compound & symmetry & system & functional & remark & result \\
\hline
GaInS₂Se & Cm, No. 8 & +2.25% (001) biaxial strain, out-of-plane dimension fixed & HSE & - & average nearest-neighbor distance 2.377 Å; minimum first-shell distance around S 2.332 Å; maximum distance from S to its first-shell neighbors 2.530 Å \\
rutile-type IrO₂ & - & +2% strain along the [100] axis, no transverse cell relaxation & r²SCAN & - & average nearest-neighbor distance 1.975 Å; minimum first-shell distance around Ir 1.975 Å; maximum distance from Ir to its first-shell neighbors 2.003 Å \\
Pb₃MgSe₃Te & R3m, No. 160 & fixed CdPb₃Se₃Te cell & HSE & - & average nearest-neighbor distance 2.704 Å; ⟨dNN⟩ (Mg site, 3-fold coordination) 2.579 Å \\
BaCO₃ & Ama2, No. 40 & fixed SrCO₃ cell & HSE & - & average nearest-neighbor distance 1.558 Å; ⟨dNN⟩ (Ba site, 6-fold coordination) 2.669 Å \\
AlAuInSc & Pmmm, No. 47 & fixed ScInGaAl cell & r²SCAN & - & average nearest-neighbor distance 2.964 Å; ⟨dNN⟩ (Au site, 12-fold coordination) 2.986 Å \\
InHf₂Mg & C2/m, No. 12 & - & r²SCAN & doubtful: the k-mesh, or the interpolation on it, may be too coarse & average nearest-neighbor distance 3.077 Å \\
CdMgSrN₂ & I4mm, No. 107 & fixed SrMgZnN₂ cell & r²SCAN & - & average nearest-neighbor distance 2.024 Å; ⟨dNN⟩ (Cd site, 2-fold coordination) 1.959 Å \\
Rb2LiAlF6 & P-3m1 & -3% biaxial strain in the (11-20) plane, other dimensions held & HSE & - & average nearest-neighbor distance 2.043 Å; minimum first-shell distance around Rb 2.923 Å; maximum distance from Rb to its first-shell neighbors 3.648 Å \\
Zr₃GeO₈ & I4̄2m, No. 121 & +1.5% shear deformation between [001] and [110] & r²SCAN & - & average nearest-neighbor distance 1.942 Å; minimum first-shell distance around O 1.775 Å; maximum distance from O to its first-shell neighbors 2.189 Å \\
InCuAuHf & F4̄3m, No. 216 & fixed HfPdCuIn cell & r²SCAN & - & average nearest-neighbor distance 2.795 Å; ⟨dNN⟩ (Au site, 8-fold coordination) 2.795 Å \\
AuYBaTe₃ & P2₁/m, No. 11 & fixed BaScAuTe₃ cell & GGA-PBEsol & - & average nearest-neighbor distance 2.941 Å; ⟨dNN⟩ (Y site, 6-fold coordination) 3.002 Å \\
In₅GaP₂Bi₄ & C2, No. 5 & fixed In₅GaAs₂Bi₄ cell & r²SCAN & - & average nearest-neighbor distance 2.668 Å; ⟨dNN⟩ (P site, 4-fold coordination) 2.606 Å \\
CuVTi₂ & P4₂/mmc, No. 131 & fixed Ti₂VAu cell & r²SCAN & - & average nearest-neighbor distance 2.545 Å; ⟨dNN⟩ (Cu site, 12-fold coordination) 2.793 Å \\
Mo₃TaTi₂ & Cmmm, No. 65 & +2% strain along the [100] axis, no transverse cell relaxation & r²SCAN & - & average nearest-neighbor distance 2.724 Å; minimum first-shell distance around Ta 2.756 Å; maximum distance from Ta to its first-shell neighbors 2.803 Å \\
cubic SnO₂ & Pa3̄, No. 205 & +2.25% shear deformation between [110] and [001] & HSE & - & average nearest-neighbor distance 2.068 Å; minimum first-shell distance around Sn 2.059 Å; maximum distance from Sn to its first-shell neighbors 2.096 Å \\
CuAuHf & P4/nmm, No. 129 & fixed HfPdCu cell & r²SCAN & - & average nearest-neighbor distance 2.647 Å; ⟨dNN⟩ (Au site, 10-fold coordination) 2.829 Å \\